Simulation summary

According to GGA-PBE, NiAs-type CrSb (under uniaxial strain of -1% in the [11-20] direction) has a density of states within about 0.2 eV of the Fermi level of 0.553 states/eV per atom, a mean Fermi velocity of 4.687 10⁵ m/s, a spin polarisation near the Fermi level of 34.20 %, a largest spin moment on one atom of 2.849 μB, an energy relative to the unstrained cell of 0.598 meV/atom and a uniaxial stress, positive in tension of -0.863 GPa. In the lab, unstrained CrSb (hexagonal, P63/mmc) shows an ordered moment of 2.7 μB (for Cr, neutron diffraction).
At the WC level, C2GeSi (space group C2/m) shows a density of states within about 0.2 eV of the Fermi level of 0.240 states/eV per atom.
At the PBE+SOC level, In (space group Pm-3m) shows a density of states within about 0.2 eV of the Fermi level of 0.532 states/eV per atom and a mean Fermi velocity of 13.30 10⁵ m/s.
According to r2SCAN+rVV10, NbSTe (space group R3m) has a density of states within about 0.2 eV of the Fermi level of 1.055 states/eV per atom and a mean Fermi velocity of 1.904 10⁵ m/s.